DFT results

Ti on Hf's site next to a vacancy of Hf in HfO2 [Pca21] was studied in r2SCAN (remark: Ti_Hf–v_Hf(-5) may not be converged; Ti_Hf–v_Hf(-6) may not be converged; Ti_Hf–v_Hf can rearrange into a lower defect), where its (5−/6−) level relative to the valence band maximum equals 4.94 eV.

Hf-site Co in CaHfTi₂O₇ [P-1, #2] (site 2i at 0.5 0.76 0.97) was studied in HSE06 (remark: further charges may be stable), where its (3+/2+) level relative to the valence band maximum equals 0.66 eV, its (3+/2+) level's depth below the conduction band minimum equals 3.98 eV, its (2+/−) level relative to the valence band maximum equals 1.32 eV, its (2+/−) level's depth below the conduction band minimum equals 3.31 eV, its (−/2−) level relative to the valence band maximum equals 1.75 eV and its (−/2−) level's depth below the conduction band minimum equals 2.88 eV.

A random alloy of Zr2Co0.75Ir0.25 [I4/mcm] was studied in r2SCAN, where its energy of mixing equals 0.0 meV atom⁻¹, its solid-solution interaction parameter W equals -0.001 eV per shared site, its net spin magnetization equals 0.00 μB/atom, its mass per unit volume equals 7.97 g/cc and its relative volume deviation from Vegard's law equals 0.2 %.

The (011) surface of Cs₂Li₃GaO₄ [Ibam, #72] (Li termination above O) was studied in r2SCAN, where its surface formation energy equals 0.6 J m⁻².

A neutral Ge vacancy in YCu2Ge2 [I4/mmm] (Ge-rich) was studied in r2SCAN, where its formation energy of the unrelaxed defect equals 2.22 eV and its ΔM_net equals 0.0 μB.

Within r2SCAN, the (13-40) surface of Tl₃AsO₄ [P6₃, #173] (half a layer of Tl₂O₂ termination above 2 Tl, AsO₃, half a layer of Tl₂O₂ and 2 Tl, from the bulk band edges) is found to have an ionisation energy of 5.5 eV.

Within r2SCAN, the (010) surface of MgZr₃PdPt₂In₂ [Amm2, #38] (Zr termination above Pt) is found to have an outward relaxation of surface Zr atoms relative to the slab center of -0.27 Å.

The (110) surface of chalcopyrite ZnGeAs2 [I-42d] (ending in ZnGeAs2 over ZnGeAs2, from the bulk band edges) was studied in r2SCAN, where its ionisation energy equals 5.0 eV.

A Rb interstitial in RbH₂PO₃ [P2₁/c, #14] (in equilibrium with the phases into which the crystal would decompose) was studied in r2SCAN with HSE06 band edges (remark: further charges may be stable), where its formation energy for E_F in the middle of the band gap equals 1.56 eV.

Within HSE06, the (112) surface of ordered CdTe₀.₅Se₀.₅ [P-4m2, #115] (Cd termination above CdTeSe, from the bulk band edges) is found to have an electron affinity of 4.5 eV.

Within r2SCAN+U, the (110) surface of CrGeWO₆ [P4₂nm, #102] (O (out of 3 O) termination above 2 O (out of 3 O) and Cr₂Ge₂W₂O₆, from the bulk band edges) is found to have an ionisation energy of 7.1 eV.

The (211) surface of PrRu4Sb12 [Im-3] (ending in Ru (out of PrRu2) over Sb) was studied in r2SCAN, where its E_vac − E_F equals 4.5 eV.